Computed values

Q: What does PBEsol give for the intermetallic Zr6Zn5In(001) surface (space group Immm) (6.5-Å-thick slab)?
A: The electronic DOS in a window of about ±0.2 eV centered on the Fermi energy is 1.004 states/eV per atom.

Task: estimate the HSE06 result for Ga substituting for B in ZrCo3B2 (space group P6/mmm) (1 in 12).
Answer: substitutional energy 0.55 eV

Task: estimate the vdW-DF-C09 result for an ultrathin sheet of CaOCl (space group C2/m) (2 monolayers).
Answer: hole effective mass mh* harmonically averaged over directions 1.721 m0

Q: What does r2SCAN+rVV10 give for the Al2InNiIr2Ti3(010) surface (space group Amm2) (18.7-Å-thick slab)?
A: The work function Φ is 4.41 eV.

Task: estimate the r2SCAN+rVV10 result for the intermetallic TiNi2Al5(100) surface (space group I4/mmm) (3.9-Å-thick slab).
Answer: surface formation energy 2.12 J m-2

Task: estimate the optB88-vdW result for the V3AsN(110) surface (space group Cmcm) (11.7-Å-thick slab).
Answer: work function Φ 3.92 eV

Q: What does HISS give for a neutral Te vacancy (V_Te) (site 1 of 3) in Zn4Mg4S5Te3 (space group P3m1) (calculated in a cell of 64 atoms)?
A: The calculated largest Eg near the Fermi energy is 1.329 eV and the calculated energy separation between the highest filled and lowest empty states is 1.329 eV.

Task: estimate the r2SCAN+SOC result for Be substituting for Al (next to 3 C) in Al8C3N4 (space group R-3m) (1 in 24) (remark: doubtful: it includes the strain energy of another functional's geometry).
Answer: substitutional energy 1.11 eV

Task: estimate the PBEsol result for Sn substituting for Al (site 2 of 5) in In2Al5As7 (space group Cm) (1 in 15).
Answer: calculated largest Eg near the Fermi energy 0.908 eV and calculated energy separation between the highest filled and lowest empty states 0.000 eV

Task: estimate the BEEF-vdW result for intermetallic Fe3Pt5Ni2 (space group P2/m).
Answer: electronic DOS in a window of about ±0.4 eV centered on the Fermi energy 0.920 states/eV per atom, spin polarization P close to the Fermi level -46.32 % and max. atomic spin moment ms 3.092 Bohr magnetons

Q: What does HSE06 give for a Na substitutional on Ca (Na_Ca) (11-fold site) in Ca3SiO (space group Imma) (sublattice concentration 1/18)?
A: The substitutional energy is 1.40 eV.

Task: estimate the LDA result for the zirconium aluminum carbide Zr2AlC (space group R-3m).
Answer: electronic DOS in a window of about ±0.2 eV centered on the Fermi energy 0.364 states/eV per atom and mean Fermi speed 4.484 10⁵ m/s

Q: What does r2SCAN give for the (100) surface of RuNi8 (space group I4/mmm) (11.2 Å film)?
A: The electronic DOS in a window of about ±0.2 eV centered on the Fermi energy is 0.925 states/eV per atom, the spin polarization P close to the Fermi level is -52.96 % and the max. atomic spin moment ms is 1.570 Bohr magnetons.

Q: What does r2SCAN give for KCsSSe (space group P3m1)?
A: The mean atomic volume is 38.2 Å³/atom.

Q: What does PBEsol give for intermetallic FrK2Ag3Bi2 (space group R-3m) (remark: doubtful)?
A: The hole effective mass mh* harmonically averaged over directions is 0.415 m0.

Q: What does r2SCAN give for magnesium tantalate (space group C2/m)?
A: The shear modulus (VRH average) is 52.21 GPa, the E_VRH is 137.4 GPa, the Hill-averaged Poisson ratio is 0.316, the polycrystalline longitudinal sound velocity is 5.191 km s⁻¹, the speed of sound (shear waves, polycrystal) is 2.695 km s⁻¹ and the θD from the mean sound velocity is 388.2 K.

Q: What does DD-r2SCANH give for a neutral Zr antisite on the Pb site (Zr_Pb) in lead aluminum zirconium oxide PbAl2ZrO6 (space group R3) (calculated in a cell of 70 atoms)?
A: The calculated largest Eg near the Fermi energy is 3.708 eV, the M_tot per cell is 2 Bohr magnetons and the max. atomic spin moment ms is 0.836 Bohr magnetons.

Task: estimate the r2SCAN result for the calcium gallium nitride Ca5Ga2N4 (space group Cmce).
Answer: heat of formation -0.92 eV per atom

Task: estimate the HSE06 result for the strontium hexafluorotitanate(11-20) surface (space group R-3m) (7.2-Å-thick slab).
Answer: calculated band gap 7.08 eV

Q: What does HSE06 give for the barium bismuth oxide Ba5Bi2O2 (space group C2/m)?
A: The a-axis lattice constant is 14.29 Å, the cell length b is 5.628 Å, the cell length c is 8.132 Å, the volumetric mass density is 5.984 g/cm^3, the ⟨dNN⟩ is 2.752 Å and the lattice parameter β (conventional cell) is 105.3 degrees.

Task: estimate the PBEsol result for a Se substitutional on S (Se_S) in a sheet of hafnium disulfide (sublattice concentration 1/24).
Answer: substitutional energy 0.43 eV

Task: estimate the HISS result for a (100)-oriented film of intermetallic BaGa3Al (thickness ≈ 11 Å) (remark: doubtful).
Answer: electronic DOS in a window of about ±0.2 eV centered on the Fermi energy 0.396 states/eV per atom

Q: What does r2SCAN give for the (11-20) surface plane of lanthanum bismuth telluride La2BiTe (space group R-3m) (9.2-Å-thick slab)?
A: The calculated band gap is 0.00 eV.

Task: estimate the PBEsol result for an In substitutional on Ge (In_Ge) in Sc4GeN3 (space group P63/mmc) (sublattice concentration 1/6).
Answer: electronic DOS in a window of about ±0.4 eV centered on the Fermi energy 0.196 states/eV per atom